* the second transition state in the aqueous cleavage of the Ga-O bond of Ga(OH)2(H2O)-OSn(OH)3 (a cluster model of an oxide of In, Ga, Zn or Sn, such as IGZO or ITO) by HF with H3O⁺, 3 further explicit waters, etchant at 1 mol/L, its parts already together, a path on which the metal first binds the new group; at this point: Ga-O breaks and H transfer: B3LYP-D4/C-PCM r(Ga–O_leaving) 2.866 Å, imaginary frequency magnitude 84 1/cm
* first TS of the aqueous GaCl2(H2O)-OGa(OH)2(H2O) + HF reaction (Ga-O bond breaking, cluster model of Ga2O3), 3 further explicit waters, etchant at 1 mol/L, a path on which the metal first binds the new group; at this point: Ga-F forms: B3LYP-D4/C-PCM r(Ga–O_leaving) 1.899 Å, imaginary frequency magnitude 105 1/cm, forming Ga–F bond distance 2.561 Å, angle between the forming bond and the leaving-group bond 77 °